Calculated properties

When CMoSnTi in Pmm2 is calculated with PET-OMAD-S (machine-learned potential) (remark: without LO-TO splitting), the highest-frequency Γ mode without LO–TO splitting is 653 cm⁻¹.
When As2In3P in Pmm2 ((001) biaxial strain, ε = +2%) is calculated with GFN1-xTB (tight binding) (remark: without LO-TO splitting), the highest-frequency Γ mode without LO–TO splitting is 331 cm⁻¹.
We ran GGA-PBE on calcium titanate (CaTiO3) in Amm2 (remark: without LO-TO splitting) and found that its highest-frequency Γ mode without LO–TO splitting is 623 cm⁻¹.
We ran GGA-PBEsol on GaAlPAs in R3m (-1% biaxial strain in the (11-20) plane) (remark: without LO-TO splitting) and found that its highest-frequency Γ mode without LO–TO splitting is 428 cm⁻¹.